Calculated properties

The Ga vacancy (VGa) in wurtzite GaN (charge -1, spin 1, about Cs symmetry, nucleus: Ga with 4 N at 1.86 to 1.98 Å, 3.85 Å from the atom with the most spin, mean of 2 alike) was studied in r²SCAN on HSE06 geometries (remark: the isotropic part lacks core polarization; in a test radical the isotropic part was over 25% off the all-electron value), where its Fermi contact term for ⁶⁹Ga equals -9.29 MHz and its ⁶⁹Ga anisotropic hyperfine parameter b (A∥ = a + 2b) equals 0.49 MHz.